Task: estimate the DD-PBE0 on HSE06 geometries result for P_Si in HfSiO4 (I41/amd) (charge -2, spin 1/2, about C1 symmetry, nucleus: O with 1 Si at 1.67 Å and 2 Hf at 2.10 to 2.12 Å, 2.72 Å from the atom with the most spin) (remark: this charge is never the stable one).
Answer: isotropic ¹⁷O HFCC -17.5 MHz, axial component of the ¹⁷O hyperfine tensor, (A∥ − A_iso)/2 -1.99 MHz, ¹⁷O C_Q -2.36 MHz and Voronoi spin population of the atom 0.014 electrons

Task: estimate the DD-PBE0 on HSE06 geometries result for Cu on Si's site in Si2N2O (Cmc21) (charge -2, spin 1/2, about C1 symmetry, nucleus: O with 1 Si at 1.57 Å and 1 Cu at 1.85 Å, 1.85 Å from the atom with the most spin).
Answer: isotropic ¹⁷O HFCC -34.1 MHz, axial component of the ¹⁷O hyperfine tensor, (A∥ − A_iso)/2 -8.60 MHz, ¹⁷O C_Q -2.90 MHz and Voronoi spin population of the atom 0.045 electrons

Q: What does DD-PBE0 on HSE06 geometries give for the Ge_Si–Al_Si complex in α-quartz SiO2 (charge 0, spin 1/2, about C1 symmetry, nucleus: O with 1 Si at 1.62 Å and 1 Ge at 1.71 Å, 2.82 Å from the atom with the most spin) (remark: HSE06, which gave the structure, may spread the hole too far)?
A: The isotropic ¹⁷O HFCC is -0.26 MHz, the axial component of the ¹⁷O hyperfine tensor, (A∥ − A_iso)/2 is -5.03 MHz, the ¹⁷O C_Q is -7.20 MHz and the Voronoi spin population of the atom is 0.024 electrons.

Q: What does DFT-HSE06 give for the Zn_i–N_O complex in wurtzite ZnO (P63mc) (charge +2, spin 1/2, about C1 symmetry, nucleus: O with 4 Zn at 1.92 to 2.02 Å, 3.22 Å from the atom with the most spin)?
A: The isotropic ¹⁷O HFCC is -6.20 MHz, the axial component of the ¹⁷O hyperfine tensor, (A∥ − A_iso)/2 is -7.17 MHz, the ¹⁷O C_Q is -1.04 MHz, the η_EFG is 0.10, the Voronoi spin population of the atom is 0.040 electrons and the s-orbital spin population in the atom's PAW sphere is 0.001 electrons.

Task: estimate the r2SCAN on HSE06 geometries result for C_O in α-Al2O3 (charge -1, spin 1/2, about C2 symmetry, nucleus: O with 4 Al at 1.86 to 1.94 Å, 2.9 Å from the atom with the most spin, mean of 2 alike) (remark: in a test radical the isotropic part was over 25% off the all-electron value).
Answer: isotropic ¹⁷O HFCC -11.3 MHz and axial component of the ¹⁷O hyperfine tensor, (A∥ − A_iso)/2 -2.84 MHz

Task: estimate the DD-PBE0 on HSE06 geometries result for C_O in m-ZrO2 (charge +2, spin 1, on the O site with 3 Zr at a mean 2.09 Å, about C1 symmetry, nucleus: O with 4 Zr at 2.13 to 2.32 Å, 2.58 Å from the atom with the most spin) (remark: this charge is never the stable one; the ground state is unsure).
Answer: isotropic ¹⁷O HFCC -11.0 MHz, axial component of the ¹⁷O hyperfine tensor, (A∥ − A_iso)/2 -2.90 MHz, ¹⁷O C_Q -0.98 MHz and Voronoi spin population of the atom 0.040 electrons

Q: What does DFT-HSE06 give for Mn_In in bixbyite In2O3 (charge +1, spin 3/2, on the In site with 6 O at a mean 2.18 Å, about S6 symmetry, nucleus: O with 4 In at 2.11 to 2.23 Å, 4.02 Å from the atom with the most spin, mean of 6 alike)?
A: The isotropic ¹⁷O HFCC is -0.38 MHz, the axial component of the ¹⁷O hyperfine tensor, (A∥ − A_iso)/2 is -0.23 MHz, the ¹⁷O C_Q is 1.66 MHz, the η_EFG is 0.56 and the Voronoi spin population of the atom is 0.000 electrons.

Q: What does r2SCAN on HSE06 geometries give for N on O's site next to a vacancy of O in HfZrO4 (Pc) (polar orthorhombic phase, Hf and Zr in alternate (001) planes, charge 0, spin 1/2, on the O site with 1 Hf and 2 Zr at a mean 2.11 Å and the O site with 2 Hf and 2 Zr at a mean 2.19 Å, about C1 symmetry, nucleus: O with 2 Hf at 2.04 to 2.13 Å and 1 Zr at 2.16 Å, 3.19 Å from the atom with the most spin) (remark: in a test radical the isotropic part was over 25% off the all-electron value)?
A: The isotropic ¹⁷O HFCC is -14.5 MHz and the axial component of the ¹⁷O hyperfine tensor, (A∥ − A_iso)/2 is -4.15 MHz.

Q: What does r2SCAN on HSE06 geometries give for the N_O–Al_Hf complex in monoclinic HfO2 (charge +3, spin 1/2, on the O site with 3 Hf at a mean 2.08 Å, about C1 symmetry, nucleus: O with 1 N at 1.30 Å and 2 Hf at 2.16 to 2.38 Å, 1.3 Å from the atom with the most spin) (remark: in a test radical the isotropic part was over 25% off the all-electron value)?
A: The isotropic ¹⁷O HFCC is -35.2 MHz and the axial component of the ¹⁷O hyperfine tensor, (A∥ − A_iso)/2 is -41.5 MHz.

Task: estimate the r2SCAN on HSE06 geometries result for the Zn_Ga–Al_Ga complex in InGaZnO4 (P2/m) (Ga and Zn ordered in rows, charge 0, spin 1/2, about Cs symmetry, nucleus: O with 1 Al at 1.93 Å and 3 Zn at 1.99 to 2.00 Å, 2.51 Å from the atom with the most spin) (remark: in a test radical the isotropic part was over 25% off the all-electron value).
Answer: isotropic ¹⁷O HFCC -18.7 MHz and axial component of the ¹⁷O hyperfine tensor, (A∥ − A_iso)/2 -20.2 MHz

Q: What does DD-PBE0 on HSE06 geometries give for Si_Sn in rutile SnO2 (charge +1, spin 1/2, about C2v symmetry, nucleus: O with 1 Si at 2.13 Å and 2 Sn at 2.24 Å, with the most spin)?
A: The isotropic ¹⁷O HFCC is -52.6 MHz, the axial component of the ¹⁷O hyperfine tensor, (A∥ − A_iso)/2 is -130 MHz, the ¹⁷O C_Q is -12.5 MHz and the Voronoi spin population of the atom is 0.883 electrons.

Task: estimate the DFT-HSE06 result for interstitial N next to interstitial O in diamond cubic Si (Fd-3m) (charge 0, spin 1/2, about Cs symmetry, nucleus: O with 2 Si at 1.64 to 1.66 Å, part of the defect, 2.87 Å from the atom with the most spin) (remark: this charge is never the stable one).
Answer: isotropic ¹⁷O HFCC -13.6 MHz, axial component of the ¹⁷O hyperfine tensor, (A∥ − A_iso)/2 -0.30 MHz, ¹⁷O C_Q -4.98 MHz, η_EFG 0.55, Voronoi spin population of the atom 0.015 electrons and s-orbital spin population in the atom's PAW sphere 0.001 electrons

Task: estimate the r2SCAN on HSE06 geometries result for O_i in cubic Y2O3 (charge -1, spin 1/2, about C1 symmetry, nucleus: O with 4 Y at 2.24 to 2.34 Å and 1 O at 2.29 Å, 2.29 Å from the atom with the most spin) (remark: this charge is never the stable one; in a test radical the isotropic part was over 25% off the all-electron value).
Answer: isotropic ¹⁷O HFCC -64.3 MHz and axial component of the ¹⁷O hyperfine tensor, (A∥ − A_iso)/2 -44.2 MHz

Task: estimate the PBEsol on HSE06 geometries result for V_O in hexagonal La2O3 (P-3m1) (charge -1, spin 1/2, on the O site with 6 La at a mean 2.73 Å, about C3v symmetry, nucleus: O with 4 La at 2.35 to 2.45 Å, 4.63 Å from the atom with the most spin, mean of 3 alike) (remark: this charge is never the stable one; the defect's images may have set the spin's place).
Answer: isotropic ¹⁷O HFCC -1.51 MHz, axial component of the ¹⁷O hyperfine tensor, (A∥ − A_iso)/2 -0.24 MHz, ¹⁷O C_Q -0.49 MHz and Voronoi spin population of the atom 0.004 electrons

Q: What does r2SCAN on HSE06 geometries give for N_O in beta-Ga2O3 (charge 0, spin 1/2, on the O site with 3 Ga at a mean 1.87 Å, about Cs symmetry, nucleus: O with 3 Ga at 1.84 to 1.95 Å, 2.95 Å from the atom with the most spin) (remark: in a test radical the isotropic part was over 25% off the all-electron value)?
A: The isotropic ¹⁷O HFCC is -5.67 MHz and the axial component of the ¹⁷O hyperfine tensor, (A∥ − A_iso)/2 is -5.13 MHz.

Task: estimate the DFT-HSE06 result for Fe_Ti in rutile TiO2 (charge +2, spin 2, about Cs symmetry, nucleus: O with 3 Ti at 1.91 to 2.01 Å, 4.09 Å from the atom with the most spin, mean of 2 alike).
Answer: isotropic ¹⁷O HFCC -1.00 MHz, axial component of the ¹⁷O hyperfine tensor, (A∥ − A_iso)/2 -0.99 MHz, Voronoi spin population of the atom 0.019 electrons, s-orbital spin population in the atom's PAW sphere 0.001 electrons and local p-channel spin population (PAW-sphere projection) 0.018 electrons